Task: estimate the r2SCAN + SOC result for ZrS$_{3}$ (space group Cmcm) (remark: The undoped crystal's own electrons and holes change the coefficient by 10 μV/K or more up to 10¹⁸ per cm³ at 900 K, and the second set's often at heavier doping and lower temperature too. Those values hang on the gap, and on giving electrons and holes the same relaxation time. r2SCAN usually makes a gap too narrow. HSE06 gives these bands a gap of 1.82 eV).
Answer: undoped Seebeck coefficient (a, 600 K) -564 μV/K, undoped Seebeck coefficient (b, 600 K) -837 μV/K and undoped Seebeck coefficient (c, 600 K) -469 μV/K

Q: What does r2SCAN give for Ca$_{3}$Pt$_{2}$Zn$_{3}$ (space group Pnma)?
A: The field gradient Vzz (Pt) is -14.1 ×10²¹ V/m² and the field gradient's asymmetry (Pt) is 0.86.

Task: estimate the r2SCAN + SOC result for Ni$_{2}$FeAl (space group I4/mmm).
Answer: orbital moments (spins along c, Fe) 0.043 μB, orbital moments (spins along c, Al) -0.003 μB, orbital moments (spins along a, Fe) 0.046 μB and orbital moments (spins along a, Al) -0.001 μB

Task: estimate the r2SCAN result for the 197Au Mössbauer spectrum of SrAu4In4 (space group P42/nmc).
Answer: quadrupole splitting (Au) -1.37 mm/s, field gradient Vzz (Au) -12.7 ×10²¹ V/m² and field gradient's asymmetry (Au) 0.32

Q: What does r2SCAN give for Ca$_{2}$GaIrO$_{6}$ (space group C2/m)?
A: The sizes of spin moments (with spin-orbit coupling, Ir) is 0.59 μB.

Q: What does r2SCAN give for VRh$_{6}$Ir$_{2}$ (space group C2/m)?
A: The quadrupole coupling size (Ir) is 77.0 MHz and the highest NQR line (Ir) is 39.4 MHz.

Task: estimate the r2SCAN result for BiAuO$_{2}$ (space group R-3m).
Answer: field gradient Vzz (Au) -39.4 ×10²¹ V/m² and field gradient's asymmetry (Au) 0.00

Q: What does r2SCAN+rVV10 give for Pd (111) bonded to β-NaFeO2-type LiGaO$_{2}$ (100) (remark: this method failed a lab check: a work of adhesion's change between two substrates)?
A: The work of separation is 1.17 J/m², the work of adhesion (at most twice the metal's surface energy) is 1.17 J/m² and the contact angle is 112 degrees.

Q: What does r2SCAN+rVV10 with HSE06 band edges give for a Pb$_{2}$ZrTiO$_{6}$ (110) [perovskite (100)]/InGaZnO$_{4}$ (11-20) heterostructure (remark: this method missed its lab check)?
A: The conduction offset (film less substrate) is 0.92 eV.

Q: What does HSE06 + SOC give for electrons in trigonal BaSi2 (space group P-3m1)?
A: The Seebeck coefficient at 900 K (doping 1e+18 per cm³) is -7 μV/K, the Seebeck coefficient at 900 K (doping 1e+19 per cm³) is -7 μV/K, the Seebeck coefficient at 900 K (doping 1e+20 per cm³) is -8 μV/K and the Seebeck coefficient at 900 K (doping 1e+21 per cm³) is -14 μV/K.

Q: What does r2SCAN give for KAuO (space group I4/mmm)?
A: The field gradient Vzz (Au) is -42.4 ×10²¹ V/m² and the field gradient's asymmetry (Au) is 0.16.

Task: estimate the r2SCAN result for Na2Au (space group I4/mcm).
Answer: quadrupole coupling size (Au) 405 MHz and highest NQR line (Au) 203 MHz